Simulation summary

With r2SCAN+D3(BJ), we obtain for schuetteite (Hg3SO6) (P3_121) an electron effective mass of 0.34 m0.

Calculations on sodalite-type Ca4Al6O12S (I-43m) with PW91 yield an electron effective mass of 0.44 m0.

Calculations on Ge2SbScTe5 (P3m1) with vdW-DF-C09 yield an electron effective mass of 0.23 m0.

Calculations on ordered W0.75Mo0.25S0.5Se1.5 (P3m1) (+1.6% biaxial strain in the (0001) plane) with GLLB-SC yield an electron effective mass of 0.66 m0.